Crystal, System, Functional, Remark, "log10(k∞,max/s⁻¹) at 200 °C", "log10(k∞,max/s⁻¹) at 300 °C", "log10(k∞,max/s⁻¹) at 400 °C"
the gas-phase reaction SnF2Cl2 → SnFCl2 + F, -, a collision-limit estimate on PBE0-D3(BJ), not checked against measurements, -30.2, -21.9, -16.1
gas-phase reaction WBr6 → WBr5 + Br, -, a collision-limit estimate on CCSD(T)//PBE0-D3(BJ), not checked against measurements; spin-orbit coupling is treated only roughly, 4.2, 6.5, 8.2
gas-phase reaction GeCl3Br → GeCl2Br + Cl, -, a collision-limit estimate on ωB97M(2)//PBE0-D3(BJ), not checked against measurements, -23.1, -16.0, -11.0
gas-phase reaction HfCl3(NHtBu) → HfCl3 + NHtBu, -, a collision-limit estimate on ωB97M-V//PBE0-D3(BJ), not checked against measurements, -28.1, -19.7, -13.9
gas-phase reaction ZrCl3(OMe) → ZrCl3 + OMe, -, a collision-limit estimate on ωB97M-V//PBE0-D3(BJ), not checked against measurements, -34.2, -25.0, -18.5
gas-phase reaction BEt3 → BEt2 + Et, -, a collision-limit estimate on CCSD(T)//PBE0-D3(BJ), not checked against measurements, -24.9, -16.9, -11.3
gas-phase reaction GaH2F → GaHF + H, -, a collision-limit estimate on PBE0-D3(BJ), not checked against measurements, -17.9, -11.8, -7.5
gas-phase reaction ZrCl3(hfac) → ZrCl3 + hfac, hfac: hexafluoroacetylacetonato, a collision-limit estimate on r2SCAN-D4//PBE0-D3(BJ), not checked against measurements, -33.3, -23.9, -17.3